First-principles data

When vacancy-ordered double perovskite rubidium hexabromoplatinate(IV) is calculated with HSE06@PBE, the calculated electronic band gap is 2.29 eV.
We ran DFT-PBEsol on Hg₃Cd₅S₇Se (space group R3m) and found that its calculated electronic band gap is 0.00 eV.
When CoSb₆Se₂ (space group P6̄2m) (lattice parameters set to CoSb₆Te₂ values) is calculated with DFT-r2SCAN, the calculated electronic band gap is 0.00 eV.
When a sheet of Zr2SnPtSe8 is calculated with DFT-HSE06, the calculated electronic band gap is 0.93 eV.
We ran DFT (LDA) on Ga₇InP₅As₃ (space group Cm) and found that its calculated electronic band gap is 0.61 eV.
We ran DFT-HSE06 on ZnCdS₂ (space group P3m1) (lattice parameters set to CdZnSe₂ values) and found that its calculated electronic band gap is 1.89 eV.
We ran WC on Zn2InAl3O8 (space group R-3m) (at 12 GPa) and found that its calculated electronic band gap is 2.99 eV.
When Mg₂PI (space group R3m) is calculated with DFT-r2SCAN, the calculated electronic band gap is 1.69 eV.
When Mg₂GeSiN₄ (space group P2₁) (+1% biaxial strain parallel to (010)) is calculated with PBE+D3, the calculated electronic band gap is 3.36 eV.
We ran DFT-PBEsol on nickel disilicide (space group I4/mcm) and found that its calculated electronic band gap is 0.00 eV.
We ran LDA+SOC on NiAs-type SnPt and found that its calculated electronic band gap is 0.00 eV. Experiment gives it a band gap of 0 eV (B8_1, a metal, no gap).
When AsGaAl2N4 (space group P-42m) is calculated with DFT (LDA), the calculated electronic band gap is 0.00 eV.
When lunar caustic (space group R3c) is calculated with revTPSS, the calculated electronic band gap is 1.71 eV.
We ran DFT-PBEsol on CdHgSe₂ (space group P3m1) (lattice parameters set to HgZnSe₂ values) and found that its calculated electronic band gap is 0.00 eV.
When a sheet of WSe2 (+2% biaxial strain in its plane) is calculated with HSE06@PBE, the calculated electronic band gap is 1.78 eV.
When akimotoite (magnesium metasilicate) (-2% biaxial strain parallel to (0001)) is calculated with GW (G0W0@PBEsol), the calculated electronic band gap is 8.81 eV. Measurements on unstrained MgSiO3 (enstatite, Pbca) find a band gap of 8.8 eV (300 K, normal-incidence specular reflectance).
When zinc(II) sulfate (space group F4̄3m) (P = 4.5 GPa) is calculated with DFT-PBEsol, the calculated electronic band gap is 4.80 eV.
When ScGe₂SbTe₅ (space group P3m1) ([11̄00] axis strained uniaxially by +1.6%) is calculated with DFT-HSE06, the calculated electronic band gap is 0.60 eV.
When Pb2InNbO6 (space group P4/mmm) is calculated with HSE06@PBE, the calculated electronic band gap is 2.92 eV.
When rock-salt titanium(III) nitride is calculated with PW91, the calculated electronic band gap is 0.00 eV. When it is measured, the band gap is 0 eV (rock-salt (B1), a metal, no gap).
We ran HSE06@PBE on Zr₃HfO₈ (space group Amm2) (-0.75% biaxial strain parallel to (001)) and found that its calculated electronic band gap is 6.21 eV.
When Ni6SbS2 (space group I4mm) is calculated with DFT-PBEsol, the calculated electronic band gap is 0.00 eV.
When AgGaS2 (space group R3m) is calculated with HSE06@PBE, the calculated electronic band gap is 1.49 eV. Measurements on AgGaS2 (I-42d) find a band gap of 2.62 eV (298 K).
We ran LAK on Si3C2Ge (space group Imm2) (+1.6% uniaxial strain along [100]) and found that its calculated electronic band gap is 0.00 eV.